Calculated properties

A (10-10)-oriented surface of Mg3Y3Pd2Au (No. 189) (6.4-Å-thick slab) was studied in GGA-PBEsol, where its DOS within ~0.2 eV of EF equals 0.848 states/eV per atom.
A (001)-oriented surface of ScNbP (No. 62) (12.3-Å-thick slab) was studied in r²SCAN, where its DOS within ~0.2 eV of EF equals 0.530 states/eV per atom.
Within LDA, a (10-10)-oriented surface of La2Zn6Ge3 (No. 189) (19.7-Å-thick slab) is found to have a DOS within ~0.2 eV of EF of 0.271 states/eV per atom.
Within MS1, a (100)-oriented slab of Ir8Rh (≈8-Å-thick layer, film plane {110} in the underlying cubic frame, outermost Ir exchanged for Ni) is found to have a DOS within ~0.2 eV of EF of 1.034 states/eV per atom, a spin polarization near EF of 1.78 % and a max. atomic spin moment ms of 0.975 μB.
Within HSE06, Y5AgIn4 (No. 123) is found to have a DOS within ~0.2 eV of EF of 0.481 states/eV per atom.
Within GGA-PBEsol, the (001) surface of Ir5Rh4 (I4/mmm) (5.7 Å film) (remark: doubtful) is found to have a DOS within ~0.2 eV of EF of 1.438 states/eV per atom.
Within GGA-PBEsol, the (110) surface of CaPtP (P213) (8.7 Å film) is found to have a DOS within ~0.2 eV of EF of 0.318 states/eV per atom.
Within GGA-PBEsol, a (110)-oriented surface of SrCaPtAu (No. 216) (5.1-Å-thick slab) (remark: doubtful) is found to have a DOS within ~0.2 eV of EF of 0.432 states/eV per atom.
A (001)-oriented surface of Hf3CoGe2 (No. 62) (10.3-Å-thick slab) was studied in r²SCAN, where its DOS within ~0.2 eV of EF equals 0.652 states/eV per atom.
A (110)-oriented surface of TaNb2As (No. 82) (14.5-Å-thick slab) was studied in r²SCAN, where its DOS within ~0.2 eV of EF equals 0.731 states/eV per atom.
Within r2SCAN+SOC, a (10-10)-oriented surface of ThPtIn (No. 189) (13.0-Å-thick slab) is found to have a DOS within ~0.2 eV of EF of 0.652 states/eV per atom.
Fe2O3 (R-3c) was studied in WC, where its DOS within ~0.2 eV of EF equals 0.774 states/eV per atom, its spin polarization near EF equals -99.46 % and its max. atomic spin moment ms equals 0.921 μB. As measured, it has an ordered moment of 5 μB (α, corundum, for Fe, approximate, neutron diffraction).
Within GGA-PBEsol, a (001)-oriented slab of Cu3V2O8 (≈12-Å-thick layer) is found to have a DOS within ~0.2 eV of EF of 0.387 states/eV per atom, a spin polarization near EF of -72.85 % and a max. atomic spin moment ms of 0.477 μB.
A (010)-oriented surface of Ga5Ge (No. 65) (6.0-Å-thick slab) was studied in GGA-PBEsol (remark: doubtful), where its DOS within ~0.2 eV of EF equals 0.475 states/eV per atom.
Within r²SCAN, Hf3RhAu2Al3 (P-62m) is found to have a DOS within ~0.2 eV of EF of 0.436 states/eV per atom.
Within GGA-PBEsol, WFePt2 (No. 123) is found to have a DOS within ~0.2 eV of EF of 0.574 states/eV per atom, an avg. Fermi velocity vF of 4.676 10⁵ m/s, a spin polarization near EF of -33.18 %, a G_VRH of 141.0 GPa, an E_Hill of 359.6 GPa and a C11 of 549.3 GPa.
Within HISS, a (001)-oriented surface of Ti6CO2 (No. 58) (17.8-Å-thick slab) is found to have a DOS within ~0.2 eV of EF of 0.390 states/eV per atom.
Within HSE06, a (11-20)-oriented surface of Nb4C2SiGe (No. 187) (6.4-Å-thick slab) (remark: doubtful) is found to have a DOS within ~0.2 eV of EF of 0.402 states/eV per atom.
Within EV93, a (10-10)-oriented slab of La6AlSb2 (film thickness ~7 Å, plane indexed on the ordered lattice, Lu replacing the outermost La atoms) (remark: doubtful) is found to have a DOS within ~0.2 eV of EF of 1.611 states/eV per atom.
A (001)-oriented surface of Ag3Sn4 (No. 12) (5.5-Å-thick slab) was studied in r2SCAN+SOC, where its DOS within ~0.2 eV of EF equals 0.502 states/eV per atom.
Within HSE06, the (110) surface of Rh2Cu5 (C2/c) (8.3 Å film) is found to have a DOS within ~0.2 eV of EF of 0.386 states/eV per atom.
A two-dimensional (2D) nanosheet of Sr2FeO3Br (No. 129) (2-layer slab) was studied in rev-vdW-DF2, where its DOS within ~0.2 eV of EF equals 0.426 states/eV per atom, its spin polarization near EF equals -77.87 % and its max. atomic spin moment ms equals 3.415 μB.
A (100)-oriented surface of Hf2Zn (No. 139) (8.0-Å-thick slab) was studied in r2SCAN+SOC, where its DOS within ~0.2 eV of EF equals 0.904 states/eV per atom.
A (101)-oriented slab of MgZr2Au3 (~12 Å slab cut parallel to {301} of the tetragonal parent structure, with Cu occupying the outermost Au sites) was studied in GGA-PBEsol, where its DOS within ~0.2 eV of EF equals 0.811 states/eV per atom.